First-principles data

| crystal | space group | experimental value | method | result |
|---|---|---|---|---|
| tetragonal BaRb2GeTe4 | I-42m, tetragonal | - | r2SCAN+rVV10 | total magnetic moment per atom 0.00 Bohr magnetons per atom |
| orthorhombic Cs4Ba3BiC4O12SeF3 | Pmm2, orthorhombic | - | HSE06 | theoretical band gap 1.47 eV |
| Si11As4 | F-43m | - | r2SCAN | volume 20.9 Å³/atom |
| NbGe2 | Fddd | NbGe2 (CrSi2 type, P6222): density = 8.295 g/cm³ (X-ray density) | r2SCAN | ρ 8.08 g/cm3; decomposition energy ΔE_d (compound minus competing phases) 38 meV/atom; cohesive energy of the solid 5.02 eV/atom; electronic density of states at the Fermi level N(E_F) 0.34 per eV per atom |